First-principles data

* a-InGaZnO₄ obtained at a quenching rate of 3 K ps⁻¹, O atom (bonded to 2 In and 2 Ga at 1.86 to 2.40 Å), non-defective cell, melt-quench realization 4: DFT (r2SCAN) (remark: such values missed their lab check; a learned potential made the glass) C_Q (e²qQ/h) of ¹⁷O 4.44 MHz, quadrupole asymmetry parameter η 0.28